First-principles data

r²SCAN run on Y2RuAgC (P4/mmm) finished: lowest Γ-point phonon frequency excluding acoustic modes (imaginary reported as negative) = 54.66 1/cm
LDA run on SnGeSeTe (P4mm, #99) finished: lowest Γ-point phonon frequency excluding acoustic modes (imaginary reported as negative) = 37.26 1/cm
r²SCAN run on Y2S3 (R-3, #148), in the unit cell of Sc2S3 finished: lowest Γ-point phonon frequency excluding acoustic modes (imaginary reported as negative) = 78.65 1/cm, mean high-frequency relative permittivity = 6.235, mean long-wavelength refractive index = 2.497, birefringence (ne − no) = -0.101 [measured: unstrained Y2S3 (P21/m): refractive index = 2.61 (at 589 nm)]
r²SCAN run on AgInC4P2N2 (Cmm2, #35) finished: lowest Γ-point phonon frequency excluding acoustic modes (imaginary reported as negative) = -30.18 1/cm, mean high-frequency relative permittivity = 2.594, mean long-wavelength refractive index = 1.611